We ran MACE-MPA-0 (machine-learned potential) on Be₂CdZnO₄ [P3m1, trigonal] (remark: without LO-TO splitting) and found that its highest zone-center phonon frequency is 889 cm⁻¹.
We ran MACE-MPA-0 (machine-learned potential) on Hg₄Se₃Te [Cm, monoclinic] (lattice fixed to that of Cd₄Se₃Te) (remark: without LO-TO splitting) and found that its highest zone-center phonon frequency is 149 cm⁻¹.
We ran SevenNet-l3i5+D3(BJ) (machine-learned potential) on AcCuSeO₆ [P312, trigonal] (lattice fixed to that of AcCuTeO₆) (remark: without LO-TO splitting) and found that its highest zone-center phonon frequency is 605 cm⁻¹.
When MoZr2C3 [P3m1] is calculated with r2SCAN (remark: without LO-TO splitting), the highest zone-center phonon frequency is 687 cm⁻¹.
When Rb₂In₂PbSn [P4mm, tetragonal] (applied [001]–[110] shear of +3.6%) is calculated with r2SCAN (remark: without LO-TO splitting), the highest zone-center phonon frequency is 137 cm⁻¹.
When MgCd3SSe3 [R3m] is calculated with PET-OMat-S (machine-learned potential) (remark: without LO-TO splitting), the highest zone-center phonon frequency is 293 cm⁻¹.
We ran MACE-MPA-0 (machine-learned potential) on MgAg₂SiTe₄ [I4̄2m, tetragonal] (remark: without LO-TO splitting) and found that its highest zone-center phonon frequency is 316 cm⁻¹.
When Nb₆Cr [C2/m, monoclinic] (-0.5% uniaxial deformation along [100]) is calculated with PBEsol (remark: without LO-TO splitting), the highest zone-center phonon frequency is 236 cm⁻¹.